formula; case; functional; remark; surface charge-pair formation energy E_f with respect to the clean film (per pair, negative when favoured) [eV]
freestanding (001)-oriented HfO₂ thin film 12 cation layers thick, cut from the ferroelectric orthorhombic Pca2_1 phase; spontaneous polarization along c, (1×2) supercell, 1 O²⁻/52 Å² shifted from the − face to the + face; r2SCAN on r2SCAN+rVV10 geometries; "not checked against measurements; rough, as the bare film leaves this phase"; 2.167